Simulation summary

Task: estimate the r²SCAN+U result for sodium manganese dioxide in Cmcm.
Answer: volumetric mass density 4.20 g/cm3 and signed distance to the hull of all other phases (positive above) 19 meV atom⁻¹
Measurements on NaMnO2 (β, Pmmn) find a density of 4.2 g/cm³.

Q: What does r2SCAN give for Ta₂NbAu in Ama2?
A: The volumetric mass density is 15.29 g/cm3, the signed distance to the hull of all other phases (positive above) is 42 meV atom⁻¹, the cohesive energy is 6.53 eV per atom and the total density of states (TDOS) at EF is 1.66 per eV per atom.

Q: What does PBE give for calcium metatantalate in Pmc2₁?
A: The volumetric mass density is 6.93 g/cm3, the signed distance to the hull of all other phases (positive above) is 21 meV atom⁻¹ and the cohesive energy is 7.10 eV per atom.

Task: estimate the r²SCAN+U+rVV10 result for Cs₂MnCl₅ in P4/mmm.
Answer: volumetric mass density 3.20 g/cm3 and signed distance to the hull of all other phases (positive above) 4 meV atom⁻¹

Task: estimate the optB86b-vdW result for potassium tetraiodoaurate in P2₁/c.
Answer: volumetric mass density 5.30 g/cm3 and signed distance to the hull of all other phases (positive above) 8 meV atom⁻¹

Task: estimate the r2SCAN result for ScNiAs in F-43m.
Answer: volumetric mass density 6.10 g/cm3, signed distance to the hull of all other phases (positive above) 7 meV atom⁻¹ and cohesive energy 4.93 eV per atom

Task: estimate the r²SCAN+rVV10 result for barium manganese arsenide in I4/mmm.
Answer: volumetric mass density 5.75 g/cm3 and cohesive energy 4.05 eV per atom

Task: estimate the r²SCAN+rVV10 result for CuMg₂CrSe₄ in Cmmm.
Answer: volumetric mass density 5.29 g/cm3, signed distance to the hull of all other phases (positive above) 95 meV atom⁻¹ and cohesive energy 3.74 eV per atom

Task: estimate the r²SCAN+rVV10 result for Ba5Se4 in I4/m.
Answer: volumetric mass density 4.66 g/cm3, signed distance to the hull of all other phases (positive above) 42 meV atom⁻¹, cohesive energy 4.52 eV per atom and total density of states (TDOS) at EF 0.48 per eV per atom

Task: estimate the r2SCAN result for perovskite LiNiH₃.
Answer: volumetric mass density 3.43 g/cm3, signed distance to the hull of all other phases (positive above) -20 meV atom⁻¹, cohesive energy 2.94 eV per atom and total density of states (TDOS) at EF 0.14 per eV per atom

Task: estimate the r²SCAN+U result for LiFe₃O₂F₆ in P-42₁m.
Answer: volumetric mass density 4.06 g/cm3 and signed distance to the hull of all other phases (positive above) 43 meV atom⁻¹

Q: What does r2SCAN give for Hf₂Os₃Si in P6₃/mmc?
A: The volumetric mass density is 16.55 g/cm3, the signed distance to the hull of all other phases (positive above) is 165 meV atom⁻¹, the cohesive energy is 7.50 eV per atom and the total density of states (TDOS) at EF is 0.91 per eV per atom.

Task: estimate the r²SCAN+rVV10 result for CsLiHgS₂ in Cmme.
Answer: volumetric mass density 5.00 g/cm3 and cohesive energy 2.93 eV per atom

Task: estimate the r2SCAN result for CeMoN₃ in R-3c.
Answer: volumetric mass density 7.61 g/cm3, signed distance to the hull of all other phases (positive above) 32 meV atom⁻¹, cohesive energy 5.86 eV per atom and total density of states (TDOS) at EF 0.72 per eV per atom

Task: estimate the r²SCAN+rVV10 result for Na3Ca3AlAs4 in P63mc.
Answer: volumetric mass density 3.15 g/cm3, signed distance to the hull of all other phases (positive above) -35 meV atom⁻¹ and cohesive energy 3.41 eV per atom

Q: What does r²SCAN+D4 give for SiH₂Se in P2₁/c?
A: The volumetric mass density is 2.75 g/cm3 and the signed distance to the hull of all other phases (positive above) is 15 meV atom⁻¹.

Task: estimate the r2SCAN result for Co₂NiZn in Pmma.
Answer: volumetric mass density 8.90 g/cm3, signed distance to the hull of all other phases (positive above) 91 meV atom⁻¹, cohesive energy 3.93 eV per atom and total density of states (TDOS) at EF 0.72 per eV per atom

Q: What does r²SCAN+U give for SrLaNiFeO₆ in R3?
A: The volumetric mass density is 6.37 g/cm3, the signed distance to the hull of all other phases (positive above) is 6 meV atom⁻¹ and the total density of states (TDOS) at EF is 0.12 per eV per atom.

Q: What does PBE give for cesium sodium yttrium chloride in Fm-3m?
A: The volumetric mass density is 3.02 g/cm3, the signed distance to the hull of all other phases (positive above) is -19 meV atom⁻¹ and the cohesive energy is 3.72 eV per atom.

Q: What does r2SCAN give for olivine Mn₂GeS₄?
A: The volumetric mass density is 3.64 g/cm3, the signed distance to the hull of all other phases (positive above) is -2 meV atom⁻¹ and the cohesive energy is 3.98 eV per atom.
When it is measured, the density is 3.59 g/cm³ (olivine, X-ray density).

Q: What does r2SCAN give for Ag2AuIn4Sn2 in I4/mmm?
A: The volumetric mass density is 8.38 g/cm3, the cohesive energy is 2.89 eV per atom and the total density of states (TDOS) at EF is 0.37 per eV per atom.

Q: What does r2SCAN give for lacunar spinel GaV₄S₈ in F-43m?
A: The volumetric mass density is 3.85 g/cm3, the signed distance to the hull of all other phases (positive above) is -19 meV atom⁻¹, the cohesive energy is 4.61 eV per atom and the total density of states (TDOS) at EF is 0.21 per eV per atom.

Q: What does HSE06 give for Ba3Ho4O9 in R32?
A: The volumetric mass density is 7.53 g/cm3 and the signed distance to the hull of all other phases (positive above) is 14 meV atom⁻¹.

Task: estimate the r2SCAN result for Li5CuS3 in I-4m2.
Answer: volumetric mass density 2.41 g/cm3, signed distance to the hull of all other phases (positive above) 13 meV atom⁻¹ and cohesive energy 3.58 eV per atom

Q: What does r2SCAN give for iron in Im-3m (no spin)?
A: The volumetric mass density is 9.14 g/cm3, the cohesive energy is 3.61 eV per atom and the total density of states (TDOS) at EF is 2.646 per eV per atom.
When Fe (Im-3m) is measured, the cohesive energy is 416.3 kJ/mol (298 K). When Fe (α, bcc, Im-3m) is measured, the density is 7.85 g/cm³ (293 K).

Q: What does r2SCAN give for La2Mo5N9 in P4/mmm?
A: The volumetric mass density is 7.45 g/cm3, the cohesive energy is 5.77 eV per atom and the total density of states (TDOS) at EF is 0.29 per eV per atom.

Task: estimate the r2SCAN result for LuNbOs₂ in Fm-3m (no spin).
Answer: volumetric mass density 15.88 g/cm3, cohesive energy 7.10 eV per atom and total density of states (TDOS) at EF 0.13 per eV per atom

Q: What does r2SCAN give for FeAu₂(CN)₄ in C2/m?
A: The volumetric mass density is 5.16 g/cm3, the signed distance to the hull of all other phases (positive above) is 360 meV atom⁻¹ and the cohesive energy is 5.23 eV per atom.

Q: What does r2SCAN give for Sr₂NiPtO₆ in C2/m?
A: The volumetric mass density is 7.20 g/cm3, the signed distance to the hull of all other phases (positive above) is 110 meV atom⁻¹, the cohesive energy is 4.82 eV per atom and the total density of states (TDOS) at EF is 0.42 per eV per atom.

Task: estimate the PBEsol result for Sc₆FeHg₂ in P-62m.
Answer: volumetric mass density 6.49 g/cm3 and total density of states (TDOS) at EF 1.80 per eV per atom

Task: estimate the r²SCAN+rVV10 result for Tc₃Ge₃As₄ in Im-3m.
Answer: volumetric mass density 8.11 g/cm3, cohesive energy 4.62 eV per atom and total density of states (TDOS) at EF 0.266 per eV per atom

Task: estimate the r²SCAN+rVV10 result for GdFeC₂ in Amm2.
Answer: volumetric mass density 7.84 g/cm3, signed distance to the hull of all other phases (positive above) 10 meV atom⁻¹, cohesive energy 6.41 eV per atom and total density of states (TDOS) at EF 0.34 per eV per atom